DFT results

| Crystal | System | Method | Remark | Result |
|---|---|---|---|---|
| substitutional W on an Hf site near the amorphous HfO2/amorphous SiO2 interface | 0.3 Å into the amorphous HfO2 from interface 2, at a site bonded to 7 O | hybrid DFT (HSE06) | one site in one model; this method missed its lab check | isotropic W-183 hyperfine coupling of the atom with the most spin (charge state -1) -168.2 MHz |
| W on Ga's site with added H near the interface of amorphous Al2O3 on β-Ga2O3(-201) | 7.0 Å into the β-Ga2O3 from interface 1 | hybrid DFT (HSE06) | one site in one model; this method missed its lab check | isotropic W-183 hyperfine coupling of the atom with the most spin (charge state 0) -159.4 MHz |